rhombohedral ReN2H (space group R3m) was studied in r²SCAN+rVV10, where its computed band-gap energy equals 0.22 eV.

LaLuTeO6 (space group P212121) was studied in HSE, where its computed band-gap energy equals 5.14 eV.

Nd3Cu3Sb4 (space group R3m) was studied in r²SCAN+rVV10 (remark: 4f levels left out), where its computed band-gap energy equals 0.00 eV.

Within HSE, Cs4SnTe3Se (space group Pnma) is found to have a computed band-gap energy of 2.22 eV.